| compound | space group | method | longitudinal sound speed [km s⁻¹] | transverse sound speed c_T [km s⁻¹] | Θ_D [K] | experimental value |
|---|---|---|---|---|---|---|
| rhombohedral Bi2Se3 | - | revPBE+D3 | 3.19 | 1.86 | 195 | Debye temperature = 180 K |
| AlNaGe | P4/nmm | vdW-DF2 | 4.17 | 2.29 | 265 | - |